With r²SCAN, we obtain for CuV5O12 (space group C2/m) a density of 4.64 g cm⁻³, a ΔE vs. competing phases of 41 meV per atom and a cohesive energy of the solid of 5.75 eV/atom.
Calculations on SnZnCu2Te3Se (space group Cm, monoclinic) with HSE06 yield a magnetic moment per atom of 0.00 μB/atom.
Calculations on the (010) surface of NaKGeO3 (space group Pna21, orthorhombic) with r²SCAN yield an ionization energy of 4.03 eV.
With r2SCAN+rVV10, we obtain for the (100) surface of ZrAgCsTe3 (space group P21/m, monoclinic) a surface energy γ of 0.39 J m⁻².
Calculations on Bi3Au2Na3 (space group Cmcm, orthorhombic) with r²SCAN yield a G-modulus of 9 GPa and a Young's modulus of 25 GPa.
Calculations on V_S^{0} in ScLiS2 (space group R-3m, rhombohedral) (S-rich limit) with r²SCAN yield a ΔE_f of 4.46 eV.
With HSE06, we obtain for erbium hafnate pyrochlore (remark: 4f levels left out) a calculated band gap E_g of 4.46 eV.
With r2SCAN+rVV10, we obtain for Hg8Cd3WTe12 (space group P1) a bulk elastic modulus of 39 GPa.
Calculations on the (110) surface of ScTeSe4 (space group C2/m, monoclinic) with rev-vdW-DF2 yield a vacuum work function of 4.90 eV.
With HSE06, we obtain for MgAg2SiTe4 (space group I-4, tetragonal) a calculated E_g (direct) of 1.78 eV and a calculated band gap with SOC of 1.56 eV.
With r2SCAN+rVV10, we obtain for garnet-type Zn3Ca3Te2O12 a G-modulus of 62 GPa and a Young's modulus of 160 GPa.
With r²SCAN, we obtain for Fe6Ge2Si (space group P-62m, hexagonal) a V/N of 12.2 Å3/atom.
With r²SCAN, we obtain for a neutral Hf vacancy in Hf3Ag4Ga4 (space group Immm) a net magnetic moment of the vacancy supercell relative to the pristine supercell of 0.00 μ_B.
Calculations on GaZnAgTe3 (space group I-42d, tetragonal) with r2SCAN+rVV10 yield an E_f of -0.37 eV/atom.
Calculations on Ga6CoFe5 (space group P2/m, monoclinic) (double counting: fixed, kelvin: 600) with r2SCAN+DMFT at 600 K with a fixed double counting, paramagnetic yield a maximum persistent local moment μ_loc (one Cartesian component, paramagnetic DMFT) of 1.72 μ_B and a maximum DMFT instantaneous local moment √⟨m_z²⟩ of 2.26 μ_B.
With r²SCAN, we obtain for the (10-2) surface of Pt3NiSi4 (space group P21/m, monoclinic) (spin polarization neglected) a vacuum work function of 4.98 eV.
With r2SCAN+rVV10, we obtain for magnesium hydroxyfluoride (space group Pnma, orthorhombic) a bulk elastic modulus of 80 GPa.
Calculations on GaSiO3 (space group C2/c, monoclinic) with r²SCAN yield a high-frequency dielectric constant ε_∞ (r2SCAN) of 3.74.
Calculations on Dy30O45S (space group P-1, triclinic) (spin polarization neglected) with r²SCAN yield a V/N of 13.8 Å3/atom.
Calculations on TiGeO4 (space group Cmmm, orthorhombic) with r²SCAN yield a self-trapped hole level depth of 0.84 eV and a hole self-trapping energy of 0.071 eV.
Calculations on CdTc2O8 (space group P-3m1) with G0W0 with spin-orbit coupling yield a calculated band gap E_g of 6.05 eV.
Calculations on the (114) surface of La3Sn4 (space group Cmcm) with PBEsol yield a surface energy γ of 0.85 J m⁻².
With r2SCAN+rVV10, we obtain for the (112) surface of Al2AsP (space group P-4m2, tetragonal) a surface energy γ of 1.06 J m⁻².
With r²SCAN, we obtain for Ruddlesden–Popper Ti3La2K2O10 a density of 4.89 g cm⁻³, a ΔE vs. competing phases of -5 meV per atom and a cohesive energy of the solid of 6.38 eV/atom.
With r²SCAN, we obtain for the (211) surface of CuPt6Mn (space group Fm-3m, cubic) a surface energy γ of 1.96 J m⁻².
Calculations on Cd2HgSe2S (space group Cmc21, orthorhombic) with r2SCAN+rVV10 yield a magnetic moment per atom of 0.00 μB/atom.
As measured, Y3Fe5O12 (Ia-3d) has a density of 5.17 g/cm³ (cubic, single crystal, 298 K). Calculations on YIG garnet with r²SCAN yield a density of 5.20 g cm⁻³, a ΔE vs. competing phases of -16 meV per atom and a cohesive energy of the solid of 6.04 eV/atom.
Calculations on Hg2ZnTe2S (space group Cmc21) with r2SCAN+rVV10 yield a magnetic moment per atom of 0.00 μB/atom.
With an optimally tuned hybrid (PBE-based, with a spin-orbit correction), we obtain for ScRhO3 (space group Pnma) a calculated lowest direct band gap minus fundamental band gap from the optimally tuned hybrid of 0.03 eV.
Calculations on the (13-41) surface of Zn6Ag6Mg (space group R-3, rhombohedral) with RPBE (remark: on (13−41), next to Zn) yield an activation barrier E_a for O2(ads) dissociation calculated with the RPBE functional of 0.37 eV.
Calculations on chalcopyrite silver indium telluride with r2SCAN+rVV10 yield a G-modulus of 14 GPa and a Young's modulus of 37 GPa.
Calculations on Zn8Te7Se (space group P-42m, tetragonal) with r2SCAN+rVV10 yield an E_f of -0.56 eV/atom.